HSE03 predicts that WAlSe4 (Cmmm) has a density of states within about 0.2 eV of the Fermi level of 0.545 states/eV per atom.
SG4 gives Ni3InSn2 (P6/mmm) a density of states within about 0.2 eV of the Fermi level of 0.372 states/eV per atom, a shear modulus (Hill average) of 59.54 GPa, a Young's modulus (Hill average) of 154.7 GPa, an elastic constant C11 of 204.3 GPa, an elastic constant C12 of 101.6 GPa and an elastic constant C13 of 73.31 GPa.
HISS predicts that MnCoNiZn (F-43m) has a density of states within about 0.2 eV of the Fermi level of 0.391 states/eV per atom, a spin polarisation near the Fermi level of -36.52 % and a largest spin moment on one atom of 4.222 μB.
HSE06 gives Rh4CuAl5 (P4/mmm) a density of states within about 0.2 eV of the Fermi level of 0.177 states/eV per atom.